First-principles data

| compound | space group | method | atomic volume [Å^3/atom] |
|---|---|---|---|
| Ga2Al2NP3 | C2 | r²SCAN | 17.5 |